DFT results

Formula	Symmetry	Case	Functional	Remark	Result
S-adsorbed Mo(110) (θ = 4.8 S/nm², initially adsorbate-free surface)	-	removal of one surface atom as Mo(g), 0.84 nm² cell	r2SCAN+rVV10	not checked against measurements; an upper bound	minimum removal energy over the sites sampled, any ligands coming from the surface 7.16 eV
the aqueous oxidation of the Si-H bond of Si(AsH2)(SiH3)(OH)-H (a cluster model of silicon with arsenic) by HO2⁻	-	3 further explicit waters, etchant at 1 mol/L, multistep oxidation	B3LYP-D4/C-PCM	this method missed its lab check	rise in G at 25 °C evaluated between the same two points as the ωB97M-V barrier 69.3 kJ mol⁻¹
CFO(ads) → CF(ads) + O(ads) on the W(110) surface	-	-	RPBE//rev-vdW-DF2	not checked against measurements	ΔE_rxn (species adsorbed separately) -1.72 eV
an isolated pair of neutral H and V atoms	-	lowest electronic state found, spin-unrestricted	scalar-relativistic r2SCAN	-	⟨S²⟩ value at R = 1.2 Å 6.01; ⟨S²⟩ value at R = 1.3 Å 6.01
NH₂/NH-terminated amorphous Si₃N₄ (4.3 NH₂/nm², 4.3 NH/nm²)	-	reaction Mo(CO)6 → MoC6O6(NH2)* (in which the surface's Si-N bond parts, with what it took from the surface in brackets) at a full inhibitor layer of hexafluoroacetylacetone (enol) (bound by Hhfac + NH2* → C5HO2F6* + NH3; 1.7 per nm²), 1.16 nm² cell, gas at 10 Pa	transition-state theory on optB88-vdW//r2SCAN+rVV10	not checked against measurements; its edge-sharing tetrahedra may be unusually reactive; one patch of a glass that a learned potential made; the slab has a lower form; with estimated vibrations	log10[k(250 °C)/s⁻¹] for the adsorbed precursor state reacting -4.5
diamond-cubic germanium	-	Ge vacancy (Va_Ge), at the measured lattice, charge -3, spin 1/2, about C1 symmetry, nucleus: Ge with 4 Ge at 2.46 to 2.53 Å, 2.53 Å from the atom with the most spin	DD-PBE0 on HSE06 geometries	probably depends on the cell's size; sensitive to the k-mesh	local spin population from Voronoi analysis 0.053 electrons
dissociative electron ionisation of an isolated PFCl molecule giving neutral PF, Cl⁺ and 2 outgoing electrons	-	-	CCSD(T)//ωB97X-D3(BJ)	not checked against measurements	thermodynamic energy threshold E_thr at 0 K 16.31 eV
IGZO	P2/m, no. 10	vacancy–vacancy complex (Va_Ga–Va_O), with its cations ordered, in its lowest form at each charge	HSE06 hybrid DFT	the supercell may bias an open shell's anisotropy; not checked against measurements	biaxial strain coefficient of the formation energy, (001) plane, tensile strain positive, charge state q = 0 -102 meV/%; formation energy change per unit tensile strain under [100] uniaxial stress, defect charge 0 -19 meV/%
gaseous BFBr	-	name: bromofluoroboron	ωB97M-V//ωB97X-D3(BJ)	-	adiabatic ionization potential 7.58 eV
bare Co(0001) surface	-	bis(ethylcyclopentadienyl)ruthenium adsorbed on a full inhibitor layer of butanal (bound by butanal → C4H7O* + ½ H2; 6.1 per nm²), less one molecule per cell,, 1.47 nm² cell, gas at 10 Pa	transition-state theory on r2SCAN+rVV10	not checked against measurements; the reference layer relaxed to a lower form; with estimated vibrations	log10 θeq of the intact molecule at 250 °C, neglecting reactions -11.0
pristine Cu₂O(111)	-	ordered monolayer of the thiol C6H5F9S (R-SH → RS* + H*, R = 1H,1H,2H,2H-perfluorohexyl, H* on a surface anion), 3.23 molecules per nm², 1 per cell	rev-vdW-DF2	a non-stoichiometric surface may be more stable; includes a rearrangement of the surface	n(gauche) for the tail bonds 0 per cell; avg. no. of bonds to substrate 2 per molecule; average distance from the adsorbate's S to the surface Cu atoms it is bonded to 2.19 Å
reaction H2* + Cl* → HCl* + H* on Al/Ni-terminated NiAl(110) precovered with 8.5 Cl per nm²	-	0.94 nm² cell	rev-vdW-DF2	not checked against measurements	ΔE_rxn (species adsorbed separately) 0.32 eV
rock salt Ga0.75Sc0.25N with O on 6.25% of the anion sites and compensating vacancies on 2.08% of the cation sites	-	stress-free, one quasi-random Ga35Sc12N45O3 cell	DFT-LDA	the same calculation in HSE06 missed its lab check	calculated VBM–CBM gap (counting any defect levels) 2.17 eV
2H-MoS2	P63/mmc	vanadium (V, which isn't a vacancy) on Mo's site	DD-RSH-CAM	this method missed its lab check on levels	ZPL of the conduction-band-to-defect transition (initial charge state 0) 1.24 eV; reorganisation energy λ for electron capture by a centre of charge 0 0.01 eV; peak emission energy Eem for electron capture at charge 0 (if radiative) 1.23 eV; luminescence band width at room temperature for capture of an electron by the defect with charge 0 0.05 eV
interstitial H in amorphous In-Ga-Zn oxide (In:Ga:Zn = 1:1:2)	-	-	HISS	a learned potential made the glass; not checked against measurements; only 11 of 32 sites gave a value; in r2SCAN it would probably ionise first at some sites; a larger cell would probably lower r2SCAN's barrier at most sites	standard deviation over sites of the lowest single-hop barrier, charge -1, from H on metal to a hydroxyl 0.36 eV
gaseous SeMe(NCO)	-	name: (isocyanato)(methyl)selenium	binary-encounter-Bethe (BEB) theory on Hartree-Fock orbitals with an ωB97M-V threshold	not checked against measurements	total electron ionization cross section at 70 eV 10.7 Å²; total electron ionization cross section at 100 eV 10.5 Å²; total electron ionization cross section at 200 eV 8.43 Å²; total electron ionization cross section at 500 eV 5.00 Å²; total electron ionization cross section at 1000 eV 3.05 Å²